Computed values

KGe3P3 (#26) by SevenNet-l3i5 (machine-learned potential) => shear modulus (Hill average) 9.85 GPa, Young's modulus (Hill average) 24.66 GPa, Poisson's ratio (Hill average) 0.252, longitudinal speed of sound in a polycrystal 3.032 km/s, transverse speed of sound in a polycrystal 1.745 km/s, elastic Debye temperature 195.6 K